Computed values

At the hybrid DFT (HSE06) level, rhombohedral VSbO$_{3}$ [R$\bar{3}$, rhombohedral] shows a calculated least direct gap of 2.64 eV.

According to DFT (r2SCAN), rhombohedral NiCr$_{2}$GeO$_{6}$ [R3, rhombohedral] has a calculated least direct gap of 2.48 eV.

Experiment gives As2O3 (monoclinic, P21/c) a band gap of 4.0 eV. Experiment gives As2O3 (phase not stated) a density of 3.865 g/cm³ (289 K, specific gravity 60/60 F). According to HSE06+D3, cubic As$_{2}$O$_{3}$ [I$\bar{4}$3d, cubic] has a calculated least direct gap of 4.63 eV, a density of 4.15 g/cm³ and an energy above competing phases of 97 meV/atom.

According to hybrid DFT (HSE06), triclinic (C$_{3}$H$_{3}$N$_{3}$)$_{2}$(I$_{2}$) [P$\bar{1}$, triclinic] has a calculated least direct gap of 3.58 eV.

At the PBE0 level, orthorhombic Sc$_{2}$O$_{2}$(SO$_{4}$) [C222, orthorhombic] shows a calculated least direct gap of 6.42 eV, a density of 2.74 g/cm³ and an energy above competing phases of 135 meV/atom.

According to DFT-PBE, defect pyrochlore RbNiCrF$_{6}$ [Imma, orthorhombic] has a calculated least direct gap of 1.25 eV.

At the hybrid DFT (HSE06) level, tetragonal Be$_{5}$(SO$_{4}$)$_{3}$Cl$_{4}$ [P$\bar{4}$, tetragonal] shows a calculated least direct gap of 7.94 eV, a density of 2.36 g/cm³ and an energy above competing phases of 58 meV/atom.

At the hybrid DFT (HSE06) level, Na2Se2 [P63/mmc] shows a calculated least direct gap of 1.42 eV.

According to hybrid DFT (HSE06), cubic Sr$_{2}$LuTaO$_{6}$ [Fm$\bar{3}$m, cubic] has a calculated least direct gap of 5.11 eV.

At the r²SCAN+rVV10 level, Pb2CuF6 [P21/c] shows a calculated least direct gap of 1.46 eV.

At the hybrid DFT (HSE06) level, rhombohedral ordered LiSr$_{0.5}$Ca$_{0.5}$F$_{3}$ [R32, rhombohedral] shows a calculated least direct gap of 9.53 eV and a density of 3.75 g/cm³.

At the DFT (r2SCAN) level, orthorhombic Eu$_{3}$FeO$_{6}$ [Cmc2$_{1}$, orthorhombic] shows a calculated least direct gap of 0.30 eV.